Within DFT-r2SCAN, a Ga atom (bonded to 4 O; 3.21 Å from the defect) at interstitial H (charge -1; as a hydroxyl; nearest metals Zn at 2.5 Å, In at 2.5 Å, In at 2.7 Å, Zn at 2.7 Å and Zn at 2.8 Å) in amorphous InGaZnO4 (cooled at 270 K/ps) (remark: not checked against measurements; a learned potential made the glass; the structure isn't a minimum in HSE06; it may ionize in a larger cell; metals trap two of the electrons, and in HSE06 such forms are almost never as stable as charge +1; includes a lasting rearrangement of the glass; without the cell's charged background, about 0.2 eV higher per unit of positive charge; with the core hole its sign may differ) is found to have a Ga 1s binding energy shift in the initial-state approximation, relative to the Ga mean in the pristine film of -0.14 eV and an initial-state ΔBE(Ga 1s) vs. the same atom without the defect of 0.13 eV.